{"compound": "amorphous SiO₂ with 4.1 OH per 100 Å² of surface", "system": "bis(ethylcyclopentadienyl)ruthenium adsorbed on a full inhibitor layer of CF3COOH (bound by CF3COOH + OH* → C2O2F3* + H2O; 3.4 per nm²), less one molecule per cell,, 1.45 nm² supercell, gas pressure 10 Pa", "method": "transition-state theory on rev-vdW-DF2//r²SCAN+rVV10", "remark": "not checked against measurements; one patch of a glass that a learned potential made; the slab has a lower form; with estimated vibrations", "log10 of the equilibrium fractional coverage by the intact molecule, ignoring reactions (250 °C)": -8.2}
{"compound": "Si(100)-(2×1):H with one H per dimer atom", "system": "SnCl4 adsorbed, 1.18 nm² supercell, gas pressure 10 Pa", "method": "transition-state theory on HSE06-D3(BJ)//r²SCAN+rVV10", "remark": "not checked against measurements", "log10 of the equilibrium fractional coverage by the intact molecule, ignoring reactions (250 °C)": -7.5}
{"compound": "W (110), bare", "system": "MoO2Cl2 adsorbed on a full inhibitor layer of butanal (bound by butanal → C4H7O* + ½ H2; 4.0 per nm²), less one molecule per cell,, 1.48 nm² supercell, gas pressure 10 Pa", "method": "transition-state theory on optB88-vdW//r²SCAN+rVV10", "remark": "not checked against measurements; with estimated vibrations", "log10 of the equilibrium fractional coverage by the intact molecule, ignoring reactions (400 °C)": 0.0}
{"compound": "amorphous Si₃N₄ with surface densities of 4.3 NH₂ and 4.3 NH per nm²", "system": "RuO4 adsorbed on a full inhibitor layer of acetylacetone (enol) (bound by Hacac + NH2* → C5H7O2* + NH3; 3.4 per nm²), less one molecule per cell,, 1.16 nm² supercell, gas pressure 10 Pa", "method": "transition-state theory on HSE06-D3(BJ)//r²SCAN+rVV10", "remark": "not checked against measurements; one patch of a glass that a learned potential made; the slab has a lower form; with estimated vibrations", "log10 of the equilibrium fractional coverage by the intact molecule, ignoring reactions (250 °C)": -7.5}
{"compound": "Cu (111), bare", "system": "(cyclopentadienyl)tris(dimethylamido)hafnium adsorbed on a full inhibitor layer of pyrrole (bound by pyrrole → C4H4N* + ½ H2; 4.0 per nm²), 1.48 nm² supercell, gas pressure 10 Pa", "method": "transition-state theory on rev-vdW-DF2//r²SCAN+rVV10", "remark": "not checked against measurements; with estimated vibrations", "log10 of the equilibrium fractional coverage by the intact molecule, ignoring reactions (250 °C)": -8.2}
{"compound": "Mo (110), bare", "system": "triethylaluminium adsorbed on a full inhibitor layer of (dimethylamino)trimethylsilane (bound by SiMe3(NMe2) → SiC5H14N* + ½ H2; 2.0 per nm²), 1.54 nm² supercell, gas pressure 10 Pa", "method": "transition-state theory on optB88-vdW//r²SCAN+rVV10", "remark": "not checked against measurements; the inhibitors move aside, over an unknown barrier; with estimated vibrations", "log10 of the equilibrium fractional coverage by the intact molecule, ignoring reactions (250 °C)": -4.8}
{"compound": "clean (001) surface of C54-TiSi₂", "system": "MoCl5 adsorbed on a full inhibitor layer of acetylacetone (enol) (bound by Hacac → C5H7O2* + H*; 2.6 per nm²), less one molecule per cell,, 1.57 nm² supercell, gas pressure 10 Pa", "method": "transition-state theory on r²SCAN+rVV10", "remark": "not checked against measurements; the slab has a lower form; with estimated vibrations", "log10 of the equilibrium fractional coverage by the intact molecule, ignoring reactions (400 °C)": 0.0}
{"compound": "bare Ru(0001)", "system": "bis(cyclopentadienyl)ruthenium adsorbed on a full inhibitor layer of butylphosphonic acid (bound by BuPO3H2 → PC4H10O3* + ½ H2; 5.7 per nm²), less one molecule per cell,, 1.57 nm² cell, gas at 10 Pa", "method": "transition-state theory on r²SCAN+rVV10", "remark": "not checked against measurements; the reference layer relaxed to a lower form; with estimated vibrations", "log10 of the equilibrium fractional coverage by the intact molecule, ignoring reactions (250 °C)": -8.1}
{"compound": "bare Ge(100), with buckled dimers (p(2×2))", "system": "GeH4 adsorbed, 1.28 nm² cell, gas at 10 Pa", "method": "transition-state theory on optB88-vdW//r²SCAN+rVV10", "remark": "not checked against measurements", "log10 of the equilibrium fractional coverage by the intact molecule, ignoring reactions (250 °C)": -7.6}
{"compound": "clean TiN(100) surface", "system": "aniline adsorbed, 1.16 nm² supercell, gas pressure 10 Pa", "method": "transition-state theory on optB88-vdW//r²SCAN+rVV10", "remark": "not checked against measurements", "log10 of the equilibrium fractional coverage by the intact molecule, ignoring reactions (250 °C)": -1.6}
{"compound": "amorphous HfO₂ with 6.7 OH per 100 Å² of surface", "system": "pentanenitrile adsorbed, 1.19 nm² supercell, gas pressure 10 Pa", "method": "transition-state theory on r²SCAN+rVV10", "remark": "not checked against measurements; one patch of a glass that a learned potential made", "log10 of the equilibrium fractional coverage by the intact molecule, ignoring reactions (250 °C)": -3.1}
{"compound": "disordered RuO₂ adlayer on Ru(0001) with surface OH coverage of 3.8 per nm² (model of native RuOx on Ru)", "system": "MoOF4 adsorbed, 1.57 nm² supercell, gas pressure 10 Pa", "method": "transition-state theory on rev-vdW-DF2//r²SCAN+rVV10", "remark": "not checked against measurements; a structure isn't fully relaxed; its electronic state is in doubt; one patch of a glass that a learned potential made; the reference surface relaxed to a lower form", "log10 of the equilibrium fractional coverage by the intact molecule, ignoring reactions (250 °C)": 0.0}
{"compound": "wurtzite CoO(0001) with 5.7 bridging OH per nm² (a model of cobalt's native oxide)", "system": "tetrakis(dimethylamido)hafnium adsorbed on a full inhibitor layer of aniline (bound by aniline + OH* → C6H6N* + H2O; 3.6 per nm²), 1.40 nm² cell, gas at 10 Pa", "method": "transition-state theory on rev-vdW-DF2//r²SCAN+rVV10", "remark": "not checked against measurements; this method nearly closes the oxide's gap; with estimated vibrations", "log10 of the equilibrium fractional coverage by the intact molecule, ignoring reactions (250 °C)": -9.8}
{"compound": "Pt (111), bare", "system": "MoO2Cl2 adsorbed on a full inhibitor layer of aniline (bound by aniline → aniline*; 1.8 per nm²), 1.67 nm² supercell, gas pressure 10 Pa", "method": "transition-state theory on rev-vdW-DF2//r²SCAN+rVV10", "remark": "not checked against measurements; with estimated vibrations", "log10 of the equilibrium fractional coverage by the intact molecule, ignoring reactions (400 °C)": -5.5}
{"compound": "amorphous Al2O3 with 7.2 OH per nm²", "system": "methanethiol adsorbed, 1.11 nm² cell, gas at 10 Pa", "method": "transition-state theory on ωB97M-V//r²SCAN+rVV10", "remark": "not checked against measurements; one patch of a glass that a learned potential made; the slab has a lower form", "log10 of the equilibrium fractional coverage by the intact molecule, ignoring reactions (250 °C)": -5.6}
{"compound": "Cu2O(100) with 5.6 bridging OH per nm² (a model of copper's native oxide), carrying the product of RuCp2 → C10H9Ru* + H* (by C-H scission, and then H2O leaves to the gas, taking the surface's OH with it)", "system": "H2 adsorbed, 1.43 nm² cell, gas at 10 Pa", "method": "transition-state theory on HSE06-D3(BJ)//r²SCAN+rVV10", "remark": "not checked against measurements; the precursor's own reaction is doubtful", "log10 of the equilibrium fractional coverage by the intact molecule, ignoring reactions (250 °C)": -7.0}
{"compound": "amorphous TiO₂ with 4.1 OH per 100 Å² of surface", "system": "H2 adsorbed on a full inhibitor layer of ethanol (bound by EtOH + OH* → C2H5O* + H2O; 4.1 per nm²), 1.46 nm² supercell, gas pressure 10 Pa", "method": "transition-state theory on rev-vdW-DF2//r²SCAN+rVV10", "remark": "r2SCAN+rVV10 missed its lab check on layers' densities and losses; one patch of a glass that a learned potential made", "log10 of the equilibrium fractional coverage by the intact molecule, ignoring reactions (250 °C)": -7.6}